DFT results

According to PBE+D3(BJ), a sheet of CdCaI$_{4}$ (space group P2/m) (4-layer stack) has a VBM depth below vacuum of 6.45 eV.
At the DFT-PBE level, a neutral Al-on-Sc antisite (Al$_{Sc}$) (site 2 of 3) in AlSc$_{2}$N$_{3}$ (space group P2/m) (periodic cell with 24 atoms) shows an average outward breathing displacement of the defect's nearest neighbours of -0.067 Å and a greatest distance moved by any host atom of 0.082 Å.
According to DFT-PBEsol, the (010) surface of W3GeSi5 (space group Cm) (9.1 Å film) has a surface energy σ of 2.41 J/m2.
According to SevenNet-0 (machine-learned potential), a neutral Se-on-W antisite (Se$_{W}$) (site 3 of 3) in MoW$_{3}$S$_{4}$Se$_{4}$ (space group Pmm2) (24-site supercell, all Δμ = 0 relative to the elemental phases) (remark: doubtful: it includes the strain energy of another functional's geometry) has an E$_{f}$ of 3.98 eV.